Computed values

* Pd₃Au(100) slab [I4/mmm], 7.9 Å thick film: GGA-PBEsol surface energy 1.8 J/m2
* Ru₂CoCuAl₂(110) slab [P4/mmm], 8.2 Å thick film: r²SCAN surface energy 2.2 J/m2